First-principles data

β-AlCo, (111) plane strained biaxially by +3%, remaining dimensions unchanged; r2SCAN; lowest zone-center optical phonon frequency (negative if imaginary) 299.0 cm⁻¹
Al4NbZr [F-43m]; r2SCAN; lowest zone-center optical phonon frequency (negative if imaginary) 157.8 cm⁻¹
Sb2V [I4/mcm], (110) plane strained biaxially by -3%, remaining dimensions unchanged; PET-OMat-S (machine-learned potential); lowest zone-center optical phonon frequency (negative if imaginary) 109.9 cm⁻¹
Hg2Mg2Se3Te [P-4m2], (100) plane strained biaxially by +1.6%, remaining dimensions unchanged; PBEsol (remark: doubtful: differences from other cells or methods may come from unequal k-meshes, smearings or other settings); lowest zone-center optical phonon frequency (negative if imaginary) 20.00 cm⁻¹
CsKTe [F-43m]; PET-OMat-S+D3(BJ) (machine-learned potential); lowest zone-center optical phonon frequency (negative if imaginary) 79.23 cm⁻¹
Al2Pd3Zn [P4/mmm]; PBEsol; lowest zone-center optical phonon frequency (negative if imaginary) 90.88 cm⁻¹
FeNi3Al4 [P4/mmm], -1.2% biaxial strain in the (100) plane; EAM (force field); lowest zone-center optical phonon frequency (negative if imaginary) 92.89 cm⁻¹
Ge2PbSi [C2/m]; PBEsol; lowest zone-center optical phonon frequency (negative if imaginary) 30.62 cm⁻¹
PbSe2 [I4/mcm], under uniaxial strain of +1.5% in the [100] direction; PBEsol; lowest zone-center optical phonon frequency (negative if imaginary) -47.38 cm⁻¹
AuInMg [F-43m]; PET-OMat-S (machine-learned potential); lowest zone-center optical phonon frequency (negative if imaginary) 106.7 cm⁻¹
Al3BP3N [Pmm2]; PET-OMat-S (machine-learned potential); lowest zone-center optical phonon frequency (negative if imaginary) -569.2 cm⁻¹
hexagonal Mn3Ge [P63/mmc], -2.25% uniaxial strain along [0001], other dimensions held; PBEsol; lowest zone-center optical phonon frequency (negative if imaginary) 129.6 cm⁻¹
Hf6TeSe3 [Amm2], +0.5% biaxial strain in the (001) plane; r²SCAN+D3(BJ); lowest zone-center optical phonon frequency (negative if imaginary) 67.90 cm⁻¹
Cu2Rh [P-3m1]; PBEsol; lowest zone-center optical phonon frequency (negative if imaginary) 102.0 cm⁻¹; 300 K lattice-scattering resistivity in the basal plane 9.731 μΩ cm; ρph(300 K) along c 7.540 μΩ cm; electron-phonon coupling constant λ 0.264; electron mean free path at 300 K 9.586 nm
O4ScY [Cm]; PBEsol; lowest zone-center optical phonon frequency (negative if imaginary) 163.8 cm⁻¹; average electronic part of the relative permittivity 4.587; isotropically averaged refractive index n(λ → ∞) 2.142
Co2Al3 [I4/mmm]; PBEsol; lowest zone-center optical phonon frequency (negative if imaginary) 180.8 cm⁻¹